We ran AM05 on trigonal VMoP$_{2}$(10$\bar{1}$0) (P$\bar{3}$m1, No. 164) (10.9 Å thick film) and found that its density of states within about 0.2 eV of the Fermi level is 0.649 states/eV per atom. We ran TM on monoclinic La$_{2}$PtSi$_{2}$(010) (C2/m, No. 12) (6.4 Å thick film) and found that its density of states within about 0.2 eV of the Fermi level is 0.820 states/eV per atom. When corundum-type Ti$_{2}$O$_{3}$ is calculated with r²SCAN+D3(BJ), the density of states within about 0.2 eV of the Fermi level is 0.434 states/eV per atom. We ran DFT (PBEsol) on the (110) surface of ZrRuSb (F-43m) (6.6 Å film) and found that its density of states within about 0.2 eV of the Fermi level is 1.210 states/eV per atom. When tetragonal CoNi$_{3}$Cu$_{2}$(110) (P4mm, No. 99) (7.0 Å thick film) is calculated with r2SCAN meta-GGA, the density of states within about 0.2 eV of the Fermi level is 0.844 states/eV per atom and the largest spin moment on one atom is 2.092 μB. When the (11-20) surface of TiAuAl (P63/mmc) (8.8 Å film) is calculated with DFT-LDA, the density of states within about 0.2 eV of the Fermi level is 1.038 states/eV per atom. We ran WC on tetragonal Mg$_{4}$RhCu(100) (I422, No. 97) (12.6 Å thick film) and found that its density of states within about 0.2 eV of the Fermi level is 0.442 states/eV per atom. When monoclinic La$_{5}$Ir$_{2}$Zn$_{5}$(100) (C2/m, No. 12) (17.2 Å thick film) is calculated with HSE12s, the density of states within about 0.2 eV of the Fermi level is 0.742 states/eV per atom. We ran GAM on BaYIn2 (P4/mmm) and found that its density of states within about 0.2 eV of the Fermi level is 0.701 states/eV per atom and its mean Fermi velocity is 4.126 10⁵ m/s. When tetragonal MgHf$_{4}$Zn (P4/mmm, No. 123) is calculated with vdW-DF-cx, the density of states within about 0.2 eV of the Fermi level is 0.751 states/eV per atom. When monoclinic RuRh$_{2}$Pt$_{6}$ (C2/m, No. 12) is calculated with optPBE-vdW, the density of states within about 0.2 eV of the Fermi level is 1.627 states/eV per atom. We ran BLYP on ThCr2Si2-type SrCo$_{2}$Si$_{2}$(100) (5.8 Å thick film) and found that its density of states within about 0.2 eV of the Fermi level is 0.615 states/eV per atom. When the (100) surface of Pd7In (I4/mmm) (7.8 Å film) is calculated with HSE06 hybrid DFT, the density of states within about 0.2 eV of the Fermi level is 0.686 states/eV per atom. When monoclinic Hf$_{3}$WC$_{4}$(010) (C2/m, No. 12) (8.0 Å thick film) is calculated with r²SCAN+SOC, the density of states within about 0.2 eV of the Fermi level is 0.306 states/eV per atom. When trigonal Mg$_{3}$RhCu$_{2}$(10$\bar{1}$0) (P$\bar{3}$m1, No. 164) (3.8 Å thick film) is calculated with DFT (PBEsol), the density of states within about 0.2 eV of the Fermi level is 0.525 states/eV per atom. We ran DFT (PBEsol) on ThCr2Si2-type Fe₂HoSi₂ (remark: doubtful) and found that its density of states within about 0.2 eV of the Fermi level is 1.621 states/eV per atom.